compound & space group & system & functional & remark & result \\
\hline
borophosphosilicate glass with three B and two P to 14 Si (modelled as Si28B6P4O75) & - & one H2O molecule, at one cell's bottleneck, in a ring of 7 Si, 1 B, 3 P and 11 O atoms, centred 2.12 Å from the nearest atom of the undisturbed glass, closest contact H to O 1.80 Å & r2SCAN+rVV10 & the glass is a bond-switching model & length of the diffusive jump over the energy barrier 3.5 angstrom; largest shift in position of a glass atom from before to after the hop 0.3 angstrom; energy barrier for that single jump from its higher-energy side at coarser settings 0.23 eV; migration energy E$_{m}$ for that individual jump from its deeper side, computed with coarser settings 0.49 eV \\
amorphous InGaZnO4 & - & O atom (bonded to 3 In and 1 Ga at 1.95 to 2.31 Å), defect-free, quenched sample 1 & HSE06 on r2SCAN geometries & such values missed their lab check; a learned potential made the glass & C_Q(¹⁷O) 2.30 MHz \\
AlCpCl2 adsorbed on Al/Sc-terminated Al3Sc(111) & - & - & detailed balance with unit sticking on rev-vdW-DF2 & this method missed its lab check on binding energies; some starts fell apart, so it may be short-lived & log10 k$_{des}$(200 °C) in s⁻¹ -3.2; log10 k$_{des}$(300 °C) in s⁻¹ 0.3; log10 k$_{des}$(400 °C) in s⁻¹ 2.7 \\
[MnF$_{3}$(H$_{2}$O)$_{3}$]- in aqueous media & - & octahedral, sextet & ωB97M-V/SMD//B3LYP-D4 with 12 explicit outer waters & - & total outer-water charge (IAO) -0.22 e \\
gaseous IrCp(CO)(SMe2) & - & name: carbonyl(cyclopentadienyl)(dimethyl sulfide)iridium & PBE0-D3(BJ)//ωB97X-D3(BJ) & not checked against measurements; the ion is at best metastable; a dipole-bound anion wouldn't show in this basis & adiabatic EA with the anion optimized to a complex of weakly interacting fragments -0.21 eV \\
conversion of TiBr$_{4}$* + H* to TiBr$_{3}$* + HBr* on the Si termination of C49-TiSi$_{2}$(021) (cell axes a < c < b) & - & - & rev-vdW-DF2 & this method puts whole depositions too far uphill; the surface itself rearranges & reaction energy for separately adsorbed reactants and products 0.19 eV \\
Cl_O defect in a-In-Zn-O (In/Zn = 1/2) & - & at an O site originally bonded to Zn at 1.92 Å, Zn at 1.99 Å, Zn at 2.08 Å, In at 2.10 Å, Fermi level at the conduction band minimum, against ½Cl2 and ½O2 & r2SCAN & a learned potential made the glass; not checked against measurements; one site in one model & formation energy at charge +1 1.06 eV \\
zinc-blende GaAs & F-43m & Y on Ga's site & DD-RSH-CAM & a further charge may be stable & only thermodynamically stable charge state 0.00 e \\
amorphous 1:3:6 indium-gallium-zinc oxide & - & O atom (bonded to 1 Ga and 3 Zn; 3.15 Å from the defect) at an O vacancy (charge 0; the missing O was bonded to 1 Ga and 3 Zn; nearest metals Zn at 1.5 Å, Ga at 1.5 Å, Zn at 2.0 Å, Zn at 2.3 Å and Zn at 3.4 Å) & HSE06 on r2SCAN geometries & such values missed their lab check; a learned potential made the glass & C_Q(¹⁷O) -3.28 MHz \\
reaction AlCl(OH₂)(g) → Al(OH₂)(g) + Cl(g) & - & - & ωB97M-V//ωB97X-D3(BJ) & not checked against measurements; a structure keeps a stray imaginary mode & D_0 5.30 eV \\
monoclinic HfO$_{2}$ & P2$_{1}$/c & Fe on the Hf site (Fe$_{Hf}$), net spin 6 μB at charge +2 and 5 μB at charge +1 & HISS & the same atoms are lower as another defect; the spin is unsure; such values missed their lab check & relaxation energy in charge state +2, from the equilibrium geometry of charge state +1 1.27 eV; dimensionless Huang–Rhys coupling constant S for the defect relaxing in charge state +2 from its charge +1 geometry 38; effective harmonic phonon energy of the q = +2 potential energy curve in the +2/+1 configuration coordinate diagram 28 meV; relaxation energy in charge state +1, from the equilibrium geometry of charge state +2 1.39 eV; dimensionless Huang–Rhys coupling constant S for the defect relaxing in charge state +1 from its charge +2 geometry 40; effective harmonic phonon energy of the q = +1 potential energy curve in the +2/+1 configuration coordinate diagram 31 meV \\
asymmetric 48.9° grain boundary (1 -4 0)/(-10 -2 7) (Σ51) in fcc Al & - & - & PBEsol + Landauer transport & the same calculation in r2SCAN missed its lab check & RA product 0.348 fΩ m²; electron reflection coefficient R (mean), (1 $\bar{4}$ 0) side incidence 35.9 %; electron reflection coefficient R (mean), ($\bar{1}$0 $\bar{2}$ 7) side incidence 32.8 %; Landauer conductance per unit area 0.9868 ×10¹⁵ S/m² \\
PtOF$_{2}$ → PtF$_{2}$ + O (gas phase) & - & - & B2GP-PLYP-D3(BJ)//ωB97X-D3(BJ) & not checked against measurements & D_0 2.45 eV \\
TiO$_{2}$ (rutile) & - & (100) film strained 25% of the way to the lattice of IrO2, space group P42/mnm, the ideal rutile cell's axes, single domain at 0 K and fixed strain & r2SCAN+rVV10 with PBEsol's Born charges and ε∞ & this method missed its lab check; functionals disagree on whether it's polar; its symmetry isn't settled; undoped rutile TiO2 comes out much too soft & average total (electronic + ionic) dielectric constant 6960; total (electronic + ionic) out-of-plane dielectric constant 475; static dielectric constant along a 475; b-axis static k value 473; static dielectric tensor component ε$_{cc}$ 19940 \\
amorphous 1:1:2 indium-gallium-zinc oxide & - & Zn atom (neighbours O at 1.90, 1.98, 1.98 and 1.99 Å; nearest metal In at 3.01 Å; 2.33 Å from the defect) at interstitial H (charge +1; as a hydroxyl; nearest metals Zn at 2.3 Å, In at 2.6 Å, In at 2.8 Å, Ga at 2.8 Å and Zn at 3.3 Å) & HSE06 on r2SCAN geometries & such values missed their lab check; a learned potential made the glass & QCC C_Q for Zn-67 12.9 MHz; electric field gradient asymmetry parameter 0.85 \\
gas-phase oxidative addition Rh(MeCp) + H2O → RhH(MeCp)(OH) & - & - & transition-state theory with Eckart tunneling on CCSD(T)//ωB97X-D3(BJ) & the same calculation in ωB97M-V missed its lab check on rates; needs a change of spin, so may be far slower; may be far slower at low pressure; its basis overbinds saddles with such heavy atoms, so the barrier is probably too low & log10 k (k in cm³ molecule⁻¹ s⁻¹, 100 °C, singlet path, high-pressure limit) -14.2; log10 k (k in cm³ molecule⁻¹ s⁻¹, 200 °C, singlet path, high-pressure limit) -14.1; log10 k (k in cm³ molecule⁻¹ s⁻¹, 300 °C, singlet path, high-pressure limit) -14.0; log10 k (k in cm³ molecule⁻¹ s⁻¹, 400 °C, singlet path, high-pressure limit) -13.9 \\
gaseous SbF5 & - & name: antimony pentafluoride & B2GP-PLYP-D3(BJ)//ωB97X-D3(BJ) & not checked against measurements & first vertical ionization energy 15.36 eV; first adiabatic ionization energy 13.85 eV; vertical first electron affinity 1.59 eV; adiabatic EA 3.17 eV; vertical photodetachment energy of the anion 4.59 eV \\
rhombohedral perovskite AlLaO$_{3}$ & - & C interstitial (C$_{i}$), in the lowest form on its migration path & PBEsol & rough, as the host's stress is far from linear; a rival form or path lies close; depends on the cell's size; not checked against measurements & relaxation volume (charge state +4, electron reservoir at the VBM) 20.8 Å³; relaxation volume in charge state +4 with the Fermi level at the conduction band minimum 16.1 Å³ \\
nitrogen incorporated in place of oxygen in an amorphous oxide of In, Ga and Zn in the atomic ratio 2:2:1 & - & at an O site originally bonded to Ga at 1.82 Å, Ga at 1.86 Å, Zn at 1.95 Å & HISS & a learned potential made the glass; not checked against measurements, and a related check on crystals missed; a single hole may be bound too weakly; one site in one model & (+1/0) defect level below the bottom of the conduction band 1.48 eV; (0/-1) defect level below the bottom of the conduction band 0.23 eV; (+1/0) defect level above the top of the valence band 1.92 eV; (0/-1) defect level above the top of the valence band 3.17 eV \\
amorphous Ga2O3 & - & Ga atom (neighbours O at 1.82, 1.85, 1.90, 1.92 and 2.25 Å; nearest metal Ga at 2.82 Å; 4.59 Å from the defect) at an O vacancy (charge +1; the missing O was bonded to 3 Ga; nearest metals Ga at 1.9 Å, Ga at 2.2 Å, Ga at 2.6 Å, Ga at 2.7 Å and Ga at 2.9 Å) & LAK on r2SCAN geometries & a learned potential made the glass; this form is never the stable one in HSE06 & spin-up minus spin-down s-electron count in the atomic PAW sphere 0.006 electrons; p-projected spin density integrated over the atomic PAW sphere 0.006 electrons; spin-up minus spin-down d occupation in the atom's PAW sphere 0.001 electrons \\
one added water molecule (whole or as two hydroxyls) in amorphous In2O3 & - & at a site beside a void where it rests at charge 0 as two hydroxyls, with O bonded to In at 2.18 Å, In at 2.22 Å, In at 2.27 Å, and O bonded to In at 2.19 Å, In at 2.20 Å, In at 2.35 Å & HISS & a learned potential made the glass; not checked against measurements, and a related check on crystals missed; one site in one model & ΔE(molecule → 2 OH) -0.10 eV \\
Ge(110) surface with its remaining dangling bonds terminated by H & - & reaction SiH3* + H* → SiH2* + H2(g) (elimination from an adsorbed fragment; the group's H leaves with the other site's H) at two bonded surface atoms (Ge-SiH3 and Ge-H), 1.36 nm² cell & transition-state theory on rev-vdW-DF2//r2SCAN+rVV10 & not checked against measurements & log10(k/s⁻¹) at 300 °C -3.1; log10(k/s⁻¹) at 400 °C -0.7; log10(k/s⁻¹) at 500 °C 1.0 \\
amorphous In-Ga-Zn oxide (In:Ga:Zn = 10:1:1) & - & In atom (bonded to 5 O; 3.79 Å from the defect) at an O vacancy holding one H (charge -1; as H on metal; the missing O was bonded to 3 In; nearest metals In at 2.1 Å, In at 2.2 Å, In at 2.4 Å, Ga at 2.9 Å and In at 3.5 Å) & r2SCAN & not checked against measurements; a learned potential made the glass; it may ionize in a larger cell; metals trap two of the electrons, and in HSE06 such forms are almost never as stable as charge +1; includes a lasting rearrangement of the glass; without the cell's charged background, about 0.2 eV higher per unit of positive charge; with the core hole its sign may differ & In 1s XPS binding energy shift (initial-state approximation) referenced to the mean of all In sites in the defect-free film -0.09 eV; initial-state contribution to the In 1s binding energy shift, referenced to the same atom with no defect present 0.03 eV \\
Si–Au pair (neutral atoms, isolated) & - & lowest electronic state found, head-on collision, by centre-of-mass energy & scalar-relativistic r2SCAN & not checked against measurements & minimum internuclear distance at a collision energy of 1000 eV 0.578 angstrom; minimum internuclear distance at a collision energy of 3000 eV 0.4043 angstrom \\
amorphous 4:1:1 indium-gallium-zinc oxide & - & O atom (bonded to 3 In and 1 Zn; 2.47 Å from the defect) at an O vacancy (charge +2; the missing O was bonded to 4 In; nearest metals In at 2.3 Å, In at 2.3 Å, In at 2.5 Å, In at 2.6 Å and Ga at 3.7 Å) & r2SCAN & not checked against measurements; a learned potential made the glass; without the cell's charged background, about 0.2 eV higher per unit of positive charge; with the core hole its sign may differ & O 1s XPS binding energy shift (initial-state approximation) referenced to the mean of all O sites in the defect-free film 0.42 eV; initial-state contribution to the O 1s binding energy shift, referenced to the same atom with no defect present 0.63 eV \\
Cu(110) (clean surface) & - & reaction H2 → H* + H*, 1.08 nm² cell, gas at 10 Pa & transition-state theory on rev-vdW-DF2//r2SCAN+rVV10 & r2SCAN+rVV10 missed its lab check on barriers; assumes that the H is carried off & lg(r$_{net}$ / s⁻¹) per site, competing pathways excluded, T = 150 °C -2.3; lg(r$_{net}$ / s⁻¹) per site, competing pathways excluded, T = 250 °C -1.3; lg(r$_{net}$ / s⁻¹) per site, competing pathways excluded, T = 350 °C -0.5; lg(r$_{net}$ / s⁻¹) per site, competing pathways excluded, T = 450 °C 0.0 \\
gas-phase reaction Hf(NMe2)3(OEt) → Hf(NMe2)2(OEt) + NMe2 & - & - & a collision-limit estimate on CCSD(T)//PBE0-D3(BJ) & not checked against measurements & log10 of an upper bound on the high-pressure rate constant in s⁻¹ at 200 °C -23.9; log10 of an upper bound on the high-pressure rate constant in s⁻¹ at 300 °C -16.4; log10 of an upper bound on the high-pressure rate constant in s⁻¹ at 400 °C -11.1 \\
Ge vacancy (V_Ge) near the interface of a coherent Si$_{0.75}$Ge$_{0.25}$ film on Si(001) & - & 4.9 Å into the Si0.75Ge0.25 from interface 1, at a site bonded to 1 Ge + 3 Si & HISS & one site in one model; shallow levels aren't counted & equilibrium trap charge state with the Fermi level at E$_{v}$ of Si$_{0.75}$Ge$_{0.25}$ 1 e; q(E$_{F}$ = E$_{CBM}$), Si$_{0.75}$Ge$_{0.25}$ -2 e \\
gas-phase reaction SiCl3(NMe2) → SiCl3 + NMe2 & - & - & CCSD(T)//PBE0-D3(BJ) & not checked against measurements & bond dissociation energy at 298 K (as an enthalpy) 412.4 kJ/mol \\
amorphous Si$_{2}$N$_{2}$O (1.7 NH$_{2}$/nm², 3.4 OH/nm², 3.4 NH/nm²) & - & reaction O-H* + GeH4 → O-GeH3* + H2, 1.18 nm² cell, gas at 10 Pa & transition-state theory on rev-vdW-DF2//r2SCAN+rVV10 & this method missed its lab check on sticking probabilities; its edge-sharing tetrahedra may be unusually reactive; one patch of a glass that a learned potential made; the slab has a lower form & lg(r$_{net}$ / s⁻¹) per site, competing pathways excluded, T = 150 °C -13.6; lg(r$_{net}$ / s⁻¹) per site, competing pathways excluded, T = 250 °C -10.8; lg(r$_{net}$ / s⁻¹) per site, competing pathways excluded, T = 350 °C -8.9; lg(r$_{net}$ / s⁻¹) per site, competing pathways excluded, T = 450 °C -7.5 \\
the gas-phase dissociative ionization e⁻ + Rh(dmae) → Rh⁺ + dmae + 2 e⁻ & - & dmae: 2-dimethylaminoethoxo & ωB97M-V//ωB97X-D3(BJ) & not checked against measurements; a ground state's spin is unsure; spin-contaminated; an atom's spin-orbit lowering may be too small & thermodynamic energy threshold E$_{thr}$ at 0 K 10.52 eV \\
silanol-terminated SiO$_{2}$ (α-cristobalite, (101) face) with 4.9 single ≡Si–OH sites per nm² & - & Cl atom (in Cl5Si2; bonded to Si; one of 5 alike) of the adsorbed product of the step O-H* + Si2Cl6 → O-Si(SiCl3)Cl2* + HCl (SiCl3 = trichlorosilyl), coverage 0.61 per nm² & PBEsol ΔSCF on r2SCAN+rVV10 geometries & its lab check passed, but had no case like this; the product may have lower forms & Cl 2p3/2 core-level binding energy (CLBE, from the surface's pre-adsorption vacuum level, aligned to one measured peak) 205.97 eV \\